{"compound": "CF2OS", "space_group": "P21/c, #14", "system": "(010) plane strained biaxially by -2.25%", "method": "DFT (LDA)", "calculated energy gap [eV]": 3.28}
{"compound": "Ta2Re", "space_group": "I4/mmm", "system": "on the lattice of Ta2Cr", "method": "MS-PBEl", "calculated energy gap [eV]": 0.00}
{"compound": "C2H4N2Se2", "space_group": "P21/c, #14", "system": "at 2 gigapascals", "method": "DD-r2SCANH", "calculated energy gap [eV]": 3.27}
{"compound": "ordered SrCaSi0.5Ge0.5", "space_group": "Imma, #74", "system": "(001) plane strained biaxially by +3%", "method": "DFT-HSE06", "calculated energy gap [eV]": 1.10}
{"compound": "ordered Ga0.875Al0.125Se0.625S0.375", "space_group": "P3m1, #156", "system": "+2.25% shear, axes [1-100] and [11-20]", "method": "rev-vdW-DF2", "calculated energy gap [eV]": 1.03}
{"compound": "tetrafluorosilane", "space_group": "C2/c, #15", "method": "DFT (LDA)", "calculated energy gap [eV]": 7.61}
{"compound": "Zn4RhIrSr2", "space_group": "Amm2, #38", "method": "DFT (LDA)", "calculated energy gap [eV]": 0.00}
{"compound": "quicklime", "space_group": "Pm-3m, #221", "system": "at 4 gigapascals", "method": "r2SCAN50", "calculated energy gap [eV]": 8.03, "experimental value": "CaO (rocksalt, Fm-3m) at ambient pressure: band gap = 6.9 eV"}
{"compound": "InBi2", "space_group": "P6/mmm", "system": "-0.8% uniaxial strain along [1-100]", "method": "DFT-r2SCAN", "calculated energy gap [eV]": 0.00}
{"compound": "Ga3Al5N8", "space_group": "Pm", "system": "Pm order with 58% unlike pairs", "method": "PBE0@PBE", "calculated energy gap [eV]": 5.31}
{"compound": "CoRh2Ge", "space_group": "I4/mmm, #139", "method": "DFT-r2SCAN", "remark": "doubtful: it relaxed to a cell whose proportions differ from the given one's by over 8%", "calculated energy gap [eV]": 0.00}
{"compound": "Ni5RuSi6", "space_group": "Pmm2, #25", "method": "DFT-HSE06", "calculated energy gap [eV]": 0.00}
{"compound": "PbPd7", "space_group": "Fm-3m, #225", "method": "DFT-HSE06", "calculated energy gap [eV]": 0.00}
{"compound": "C6Cl2N2S4", "space_group": "P21/c", "system": "at 2 GPa", "method": "HISS", "calculated energy gap [eV]": 1.26}
{"compound": "rhombohedral arsenic", "system": "uniaxial [1-100] strain of -2%", "method": "vdW-DF3-opt2", "calculated energy gap [eV]": 0.00, "experimental value": "unstrained As (amorphous): band gap = 1.18 eV (300 K)"}
{"compound": "C8H6N2O2S4", "space_group": "P-1, #2", "system": "at 3 gigapascals", "method": "HSE06+D3", "calculated energy gap [eV]": 1.56}